formula & space group & system & functional & remark & result \\
\hline
transition state for gas-phase ligand exchange between MoO$_{2}$I$_{2}$ and Al(C$_{2}$H$_{5}$)$_{3}$ to give MoO$_{2}$(C$_{2}$H$_{5}$)I and Al(C$_{2}$H$_{5}$)$_{2}$I & - & S = 0 pathway & ωB97X-D3(BJ) & - & interatomic distance R(Mo-I) of the cleaving bond 2.57 Å; Mayer bond order (MBO) of the Mo–I bond being broken 1.21; interatomic distance R(Al-C) of the cleaving bond 2.02 Å; Mayer bond order (MBO) of the Al–C bond being broken 0.83; distance between the Mo and C atoms of the bond being made 3.07 Å; Mayer bond order of the forming Mo-C bond 0.22 \\
clean (110) surface of molybdenum & - & band of the rock of CH3 bonded to three Mo (the higher in wavenumber of 2 such; one mode per cell) at the reacting site after the step GaMe3 → GaMe2* + Me*, A$_{cell}$ = 1.1 nm² & r2SCAN+rVV10 & not checked against measurements; the product may have lower forms & I$_{IR}$ per cell (E ⊥ surface) 0.0 km/mol \\
Pca2_1 HfO$_{2}$ (101) slab in vacuum (8 cation layers) & - & polar axis: c, adsorbed HCl: 3 per face, cell area: 36 Å² & r2SCAN+rVV10 & not checked against measurements; it may have no barrier to the lower form; only metastable & Δd_7,8/d$_{bulk}$ (cation layers counted from the positive-polarization face) 5.9 % \\
amorphous In2O3 & - & O atom (neighbours In at 2.01 Å (which has 6 O), In at 2.10 Å (5 O), In at 2.14 Å (6 O)), defect-free, quenched sample 5, 1 eV broadening, energy scale calibrated to ZnO's measured peak & r2SCAN with a full core hole & not checked against measurements; a learned potential made the glass & σ$_{peak}$ (O K-edge absorption, 1st of 2 peaks) 0.95 Mb; oxygen K-edge photoabsorption cross section at peak 2 of 2 0.83 Mb \\
α-Al$_{2}$O$_{3}$ & R$\bar{3}$c, No. 167 & $\mathrm{Zr_{Al}}$-$\mathrm{Si_{Al}}$, charge +1, spin 1/2, about C1 symmetry, nucleus: Al with 6 O at 1.84 to 1.98 Å, 3.57 Å from the atom with the most spin & DFT-HSE06 & this charge is never the stable one & integrated spin magnetization in the atom's Voronoi volume 0.002 electrons; l = 0 projected spin population in the atom's PAW sphere 0.001 electrons; p-projected spin magnetization within the atom's PAW sphere 0.001 electrons \\
the reaction IrF6* → IrF5* + F* on Ir(211) precovered with 3.7 Si per nm² & - & 1.09 nm² cell & harmonic transition-state theory on rev-vdW-DF2 & this method missed its lab check on clean surfaces' barriers; may be too fast, as any rise to the separated fragments isn't counted; further bonds break past the saddle & log10 of the reactive uptake coefficient per gas-surface collision at T = 300 °C 0.0 \\
aqueous conversion of [AsO2(C2O4)(OH)]²⁻ (distorted tetrahedral, singlet, ligand bound by 1 carboxyl O) to [As(C2O4)(OH)5]²⁻ (octahedral, singlet, ligand bound by 1 carboxyl O) & - & balanced by liquid water; ligand, in any protonation state: oxalate & r2SCAN-D4/SMD//B3LYP-D4 with no outer waters & not checked against measurements & standard Gibbs energy change at 25 °C 13.2 kJ mol⁻¹ \\
ClF$_{3}$ adsorbed on fluorinated rutile SnO$_{2}$(110) with 4.7 terminal and 4.7 bridging F per nm² & - & non-dissociative adsorption, θ = 0.78 nm⁻² & ωB97M-V//r2SCAN+rVV10 & not checked against measurements; depends on the slab's thickness & energy of adsorption, negative when adsorption is favorable -0.46 eV \\
amorphous Si2N2O with 1.7 NH2, 3.4 OH and 3.4 NH per nm² & - & reaction NH2* + MeOH → OMe* + NH3 (surface group's replacement), lateral cell size 1.18 nm² & RPBE//r2SCAN+rVV10 & not checked against measurements; a more strongly bound state lies off this path; its edge-sharing tetrahedra may be unusually reactive; one patch of a glass that a learned potential made; the gas binds more strongly elsewhere, from where a barrier would be higher & barrier height ΔE‡ referenced to the adsorbed reactant state 1.42 eV \\
Pd at the coincidence interface of Cu(111) with N-terminated wurtzite AlN(000-1) & - & one solute atom per 0.72 nm², matched at 13:9 surface cells, rotated by 13.9°, AlN strained by -2.2% and -2.2% & RPBE & the same calculation in r2SCAN missed its lab check; an idealized interface, with no sites tried inside the AlN; the cell's two interfaces act on each other across the thin layer; the fracture surfaces are metastable; the conductor would break within itself first; includes a transfer of charge that parted faces wouldn't have & Rice-Wang strengthening energy per solute atom (positive = strengthening, negative = embrittling), solute remaining on the AlN surface 0.49 eV \\
cubic Sc$_{2}$O$_{3}$ & Ia$\bar{3}$, No. 206 & $\mathrm{Zr_{Sc}}$-$\mathrm{Al_{Sc}}$, charge state +1, on the Sc site with 6 O neighbors at 2.12 Å and the Sc site with 6 O neighbors at 2.08–2.16 Å & DFT-r2SCAN & such values missed their lab check & initial-state ΔBE(O 1s) vs. defect-free crystal (single atom at r = 3.0 Å from defect center) 0.05 eV; initial-state O 1s BE shift vs. pristine bulk (one atom at 3.7 Å from the defect center, lower-valued of 2 distinct environments there) 0.05 eV; initial-state chemical shift of the oxygen 1s binding energy, referenced to the perfect lattice, for the atom with the higher value of 2 distinct kinds lying 3.7 Å from the centre of the defect 0.56 eV; initial-state ΔBE(O 1s) vs. defect-free crystal (single atom at r = 3.8 Å from defect center) 0.47 eV \\
amorphous In-Ga-O with In:Ga = 1:5 & - & Ga atom (bonded to 4 O; 3.03 Å from the defect) at an O vacancy holding two H (charge +2; as one H on metal and a hydroxyl; the missing O was bonded to 1 In and 2 Ga; nearest metals Ga at 1.8 Å, Ga at 1.9 Å, In at 2.3 Å, Ga at 3.1 Å and Ga at 3.3 Å) & DFT-r2SCAN & not checked against measurements; a learned potential made the glass; without the cell's charged background, about 0.2 eV higher per unit of positive charge; with the core hole its sign may differ & Ga 1s binding energy shift in the initial-state approximation, relative to the Ga mean in the pristine film 0.13 eV; Ga 1s binding energy shift in the initial-state approximation, relative to the same atom without the defect 0.17 eV \\
Si(100)-(2×1):H with one H bonded to each Si of every dimer & - & band of the rock of CH3 bonded to O (mixed with the O-C stretch of CH3 bonded to O; 2 modes per cell) at the reacting site after the step Si-H* + Hf(MeCp)2Me(OMe) → Si-Hf(MeCp)2(OMe)* + CH4, A$_{cell}$ = 1.2 nm² & DFT-PBEsol & the product may have lower forms & intensity-weighted band center in the harmonic approximation 1172 1/cm \\
amorphous 10:1:1 indium-gallium-zinc oxide & - & O atom (neighbours In at 2.05 Å (which has 5 O), In at 2.07 Å (6 O), In at 2.13 Å (6 O); 3.35 Å from the defect) at an O vacancy holding one H (charge +1; as H on metal; the missing O was bonded to 2 In and 1 Ga; nearest metals Ga at 2.0 Å, In at 2.3 Å, In at 2.7 Å, Zn at 3.7 Å and Ga at 3.8 Å) & DFT-r2SCAN & such values missed their lab check; a learned potential made the glass & ¹⁷O NMR quadrupolar coupling parameter C_Q 5.78 MHz; asymmetry η$_{Q}$ of the quadrupole coupling tensor 0.45 \\
(110)-oriented InP with a clean surface & - & etch step CF3I(g) → CF3 (on 1 In) + I (on 1 P) (CF3I breaking its C-I bond), A = 1.47 nm² per surface cell & r2SCAN+rVV10 & not checked against measurements & adsorption energy of the unreacted molecule (negative = exothermic) -0.66 eV; reaction energy from the separated reactants to the product -0.68 eV \\
reaction Ru(chd)(CO)3* → Ru(cyclo[CH2CHCHCHCHCH])(CO)3* + H* on Al-terminated RuAl(100) precovered with 1.9 CH3CH(CH2)CH3 per nm² & - & 1.61 nm² cell, chd: 1,3-cyclohexadiene & optB88-vdW//rev-vdW-DF2 & the same calculation in rev-vdW-DF2 missed its lab check on clean surfaces' barriers; any barrier to entering the layer is left out & apparent activation energy relative to the gas-phase reactant -0.52 eV \\
PtAl2 & Fm-3m & dissolved Mo, rich limits set by the pure elements or spontaneous vacancies, ignoring other compounds & DFT-r2SCAN & this method missed its lab check & Pt-rich equilibrium activation enthalpy of diffusion via V_Al, with its most stable site as the zero of energy 2.33 eV; Al-rich equilibrium activation enthalpy of diffusion via V_Al, with its most stable site as the zero of energy 4.35 eV \\
InSb (F-43m) with Hg on 3.12% of the In sites (4.5×10²⁰ cm⁻³) & - & periodic array of neutral dopants, at the undoped r2SCAN+rVV10 lattice, no spin-orbit coupling & TASK on r2SCAN geometries & not checked against measurements & number of free holes per dopant atom 1 \\
inward transport of nitrogen atoms at the (10$\bar{1}$1)-oriented ruthenium surface & - & nitrogen at 1.5 atoms per nm², moving from its lowest energy minimum at depths up to 2.15 Å to its lowest at depths of 2.15 to 4.3 Å & BEEF-vdW + harmonic transition-state theory on rescaled rev-vdW-DF2 geometries and vibrations & the same calculation in rev-vdW-DF2 missed its lab check & log₁₀[k(200 °C)/s⁻¹] -5.5; log₁₀[k(300 °C)/s⁻¹] -2.2; log₁₀[k(400 °C)/s⁻¹] 0.0 \\
RhAl(110)/wz-ZnO(0001)/RhAl(110) stack in short circuit & - & 8 cation planes thick, CsCl-type RhAl strained to fit the film, abrupt single-domain model, at the interface that the polarization points toward & r2SCAN+rVV10 & not checked against measurements; the electrode is strained by up to 6.0% & d$_{int}$ (last cation plane of the film to first plane of the electrode) 2.43 Å; out-of-plane buckling of the electrode's atomic layer adjacent to the film 0.25 Å; σ$_{Bader}$ (electrode half next to the interface) -0.78 e/nm²; mean Bader charge q$_{Bader}$ of the film's outermost O -1.25 e; height of the film's outermost O atom relative to its last cation plane -0.68 Å \\
(Ta, Li) co-doped TiO$_{2}$ in the α-PbO$_{2}$ structure (3 Ta and 1 Li on Ti sites per 16 f.u.) & - & stress-free C2 structure, lowest-energy arrangement identified & HSE06 on r2SCAN+rVV10 geometries & not checked against measurements; the α-PbO2-type cell's phonons weren't tested & calculated electronic band gap 4.33 eV \\
SiHF$_{3}$* dissociation to SiHF$_{2}$* and F* on Mo/Si-terminated t-MoSi$_{2}$(110) & - & - & r2SCAN+rVV10//rev-vdW-DF2 & the same calculation in rev-vdW-DF2 missed its lab check; it probably has a faster way to split & E$_{a}$ from the adsorbed reactant 1.19 eV; apparent activation energy relative to the gas-phase reactant -0.01 eV \\
amorphous InGaZnO4 of low density (4.75 g/cm³) & - & H atom (neighbours Ga at 1.61 Å (which has 3 O), Zn at 1.95 Å (3 O); nearest O at 2.56 and 2.61 Å) at an O vacancy holding two H (charge 0; as two H on metals; the missing O was bonded to 2 In, 1 Ga and 1 Zn; nearest metals In at 2.0 Å, Ga at 2.3 Å, Zn at 2.6 Å, In at 2.6 Å and Zn at 3.5 Å) & HSE06 on r2SCAN geometries & such values missed their lab check, which had only other elements; a learned potential made the glass; includes a lasting rearrangement of the glass & ²H quadrupole coupling C_Q (eQV_zz/h) 0.067 MHz; asymmetry η$_{Q}$ of the quadrupole coupling tensor 0.20 \\
hydroxylated anatase TiO2(001), with 4.7 terminal OH per nm² & - & N atom (bonded to 2 C and Hf, and to Ti of the surface) of intact adsorbed HfCp(NMe2)3, coverage 0.78 per nm² & PBEsol ΔSCF on r2SCAN+rVV10 geometries & not checked against measurements; the real surface's full reconstruction is left out; at best metastable, as a reacted form is lower & nitrogen 1s core-electron binding-energy shift relative to N bonded to 2 C and Hf in gaseous HfCp(NMe2)3, averaged over 3 such atoms 0.82 eV \\